Computed values

## Ag$_{2}$S$_{2}$O$_{5}$ (C2)
r2SCAN+rVV10 results
calculated least direct gap: 2.46 eV

## CsAlCl$_{3}$ (R$\bar{3}$m)
a learned potential, on a structure that the potential relaxed and DFT didn't results
volume by a learned potential, on a structure that it relaxed and DFT didn't: 34.15 Å³ per atom
formation energy by a learned potential, on a structure that it relaxed and DFT didn't: -1.958 eV per atom
energy above rivals by a learned potential, on a structure that it relaxed and DFT didn't: 57 meV per atom

## MgB2C3 (C2/c)
r²SCAN results
magnetic moment: 0.00 μB per atom

## rock-salt rubidium fluoride (Fm$\bar{3}$m)
r2SCAN+rVV10 results
shear modulus: 15 GPa
Young's modulus: 38 GPa
lab value: shear modulus = 12.84 GPa (rock salt, 295 K, Hill average of single-crystal constants, ultrasonic pulse), Young's modulus = 33.35 GPa (NaCl structure, polycrystal, 298 K, Voigt-Reuss-Hill average of single-crystal constants, from single-crystal elastic constants)

## Ag2CuAsS4 (I-42m), (110) surface
r²SCAN results
remark: may be polar
surface energy: 0.33 J/m²

## ordered Sc$_{0.4}$Ga$_{0.6}$N (Pm)
r²SCAN results
calculated least direct gap: 2.42 eV

## Cd$_{2}$AlAsS$_{2}$ (Imm2)
r2SCAN+rVV10 results
magnetic moment: 0.00 μB per atom

## B$_{3}$N$_{3}$I$_{2}$ (C2)
r2SCAN+rVV10 results
volume: 18.1 Å³ per atom